DFT results

| Formula | Space group | Method | Result |
|---|---|---|---|
| MoSeBr | F-43m | r2SCAN+rVV10 | shear modulus 40 GPa; elastic modulus 99 GPa |
| AlSiTe | R-3m | r2SCAN+D4 | bulk elastic modulus 31 GPa |